{"formula": "Na2CoCuH6", "sg": "P-3m1", "xc": "HSE06", "calculated direct gap Eg^dir [eV]": 2.18, "calculated SOC-corrected band gap [eV]": 1.91}
{"formula": "Sc5Ag4Au", "sg": "P4/mmm", "xc": "r2SCAN", "number of electrons in occupied 3d states per Sc atom": 1.9, "EF-referenced center of mass of the occupied Sc 3d partial DOS [eV]": -1.90, "number of electrons in occupied 4d states per Ag atom": 9.7, "EF-referenced center of mass of the occupied Ag 4d partial DOS [eV]": -5.35, "number of electrons in occupied 5d states per Au atom": 9.6, "EF-referenced center of mass of the occupied Au 5d partial DOS [eV]": -5.26}
{"formula": "CuHg2GaS4", "sg": "I-4", "xc": "r2SCAN", "average atomic basin volume of copper from Bader analysis [Å3]": 14.0, "average atomic basin volume of mercury from Bader analysis [Å3]": 24.4, "average atomic basin volume of gallium from Bader analysis [Å3]": 12.8, "average atomic basin volume of sulfur from Bader analysis [Å3]": 25.1}
{"formula": "C2H6NI2", "sg": "P-1", "xc": "r2SCAN+rVV10", "me* [m_0]": 2.10}
{"formula": "Cs2Na2PuS4", "sg": "C2/m", "xc": "r2SCAN+rVV10", "calculated bandgap [eV]": 0.97}
{"formula": "Er2Ni12As7", "sg": "P-6", "xc": "r2SCAN", "average atomic basin volume of erbium from Bader analysis [Å3]": 14.7, "average atomic basin volume of nickel from Bader analysis [Å3]": 11.5, "average atomic basin volume of arsenic from Bader analysis [Å3]": 16.4}
{"formula": "ScFe4Al8", "sg": "I4/mmm", "xc": "r2SCAN", "stiffness matrix element C11 [GPa]": 287, "stiffness matrix element C12 [GPa]": 42.4, "stiffness matrix element C13 [GPa]": 43.9, "stiffness matrix element C33 [GPa]": 272, "stiffness matrix element C44 [GPa]": 72.4, "stiffness matrix element C66 [GPa]": 79.6}
{"formula": "Ca2Pd6Ge", "sg": "C2/m", "xc": "r2SCAN", "remark": "metallic, and in good metals electrons carry most of the heat", "Pugh ratio (K/G)": 3.13, "compressional wave velocity [km s⁻¹]": 4.45, "transverse speed of sound [km s⁻¹]": 2.11, "Debye-averaged speed of sound [km s⁻¹]": 2.37, "Debye temperature [K]": 270, "κL,min [W/mK]": 0.70}
{"formula": "Y8CAs3Se3", "sg": "R-3m", "xc": "r2SCAN+rVV10", "CIE L*": 56, "CIE a*": -6, "CIE 1976 b* coordinate": -10, "C* (CIELAB color)": 11}
{"formula": "La7Pt4Au", "sg": "Cm", "xc": "r2SCAN", "ρλ product along the least favorable axis [×10⁻¹⁶ Ω m²]": 34.2}
{"formula": "Ga2Al4O8(O2)", "sg": "Pnnm", "xc": "r2SCAN", "electron effective mass along b [m_0]": 1.1, "me*[001] [m_0]": 1.5, "electron effective mass me* along the a direction [m_0]": 2.1}
{"formula": "HgN2F2", "sg": "C2/m", "xc": "r2SCAN+rVV10", "nitrogen electric field gradient (Vzz) [×10²¹ V/m²]": -11.3, "(Vxx − Vyy)/Vzz at the N site": 0.01, "magnitude of e²qQ/h at the N site [MHz]": 5.58, "frequency of the uppermost N NQR line [MHz]": 4.21, "fluorine electric field gradient (Vzz) [×10²¹ V/m²]": -4.86, "(Vxx − Vyy)/Vzz at the F site": 0.07}